r²SCAN run on NaLuO2 (sodium lutetium oxide) [Fd-3m, cubic] finished: volume = 13.0 Å³ per atom
r²SCAN run on Si: silicon with 1 Pd and 2 H added, and 1 Si removed, in charge state −1, structure c9ffad finished: relative energy (starting structure = 0) = -2.24 eV
r²SCAN run on Ba2NiSi (barium nickel silicide) [P-6m2, hexagonal] finished: largest atomic magnetic moment = 0.22 Bohr magnetons, saturation magnetization = 0.03 T, abs((N_↑ − N_↓)/(N_↑ + N_↓)) at EF = 12 %, FM stabilisation energy against the most favourable competing order = 3.6 meV per magnetic atom
r²SCAN run on K8Nb2O9 (potassium niobium oxide) [P-1, triclinic] finished: E_f = -2.20 eV per atom
r²SCAN run on B1 Ba2 O5 Sc1 [Pnma, orthorhombic] finished: magnetization M = 0.00 μ_B/atom
PBE run on AcTe [Fm-3m] finished: volume = 37.5 Å³ per atom
VASP (LAK) run on anion-initiated MgCdTe2 on In2PAs under +0% strain (remark: positive if it keeps its carrier in the second material) finished: CBO = 1.17 eV
r²SCAN run on CoRh3Ir2P3 [P4/nmm] finished: ρ = 11.45 g cm⁻³, E_hull (compound itself excluded from the hull) = 26 meV atom⁻¹, cohesive energy of the solid = 5.68 eV per atom, DOS at the Fermi level = 0.33 per eV per atom